Simulation summary

GGA-PBEsol run on tetragonal intermetallic MgAu2Bi(110) [P4/mmm], thickness t = 4.8 Å finished: density of states within about 0.2 eV of the Fermi energy = 0.458 states/eV per atom
HSE run on orthorhombic Ir10La6Pd2Sb9Sc3 [C222], short dopant–dopant distance (remark: doubtful: it includes the strain energy of another functional's geometry) finished: binding energy Eb of the defect pair (negative for attraction) = -0.094 eV
LDA run on trigonal iron nickel telluride FeNiTe [P-3m1], two-dimensional (2D) nanosheet, 2-layer slab finished: density of states within about 0.2 eV of the Fermi energy = 0.715 states/eV per atom, degree of spin polarisation around EF = -16.84 %, maximum atom-resolved spin moment = 2.169 μB, magnetocrystalline anisotropy per atom (positive favours an easy axis over an easy plane) = -0.018 meV/atom, E_MCA/A of the film (> 0 for easy axis) = -0.268 mJ/m², μ_orb of the most magnetic element = 0.050 μB
PET-OMAD-S (machine-learned potential) run on trigonal potassium hexahydridosilicate (K2SiH6) [P-3m1] finished: shear modulus (VRH average) = 15.07 GPa, E_Hill = 35.91 GPa, C11 = 58.53 GPa, C12 = 12.70 GPa, C13 = 7.59 GPa, C33 = 22.20 GPa
GGA-PBEsol run on monoclinic intermetallic RuCu4Al5 [Cm], V_Al^× defect (next to 5 Al, 4 Cu and 2 Ru), 30-site supercell finished: density of states within about 0.4 eV of the Fermi energy = 0.360 states/eV per atom
r²SCAN run on BaZn2Si2 [I4/mmm], (100) surface, 4.4 Å film finished: ⟨dNN⟩ = 2.615 Å, film thickness (nucleus to nucleus) = 2.807 Å, smallest interatomic separation = 2.373 Å
GGA-PBEsol run on tetragonal intermetallic ScFeAl5 [P4/mmm], Sc_Al^× defect (12-fold site), 28-site supercell (remark: doubtful: the average over energy may be far from the value at the Fermi level itself, and can even change the other way) finished: density of states within about 0.4 eV of the Fermi energy = 0.523 states/eV per atom
HSE run on orthorhombic lanthanum chromium sulfide LaCrS3(010) [Pnma], thickness t = 7.5 Å finished: calculated energy gap = 1.25 eV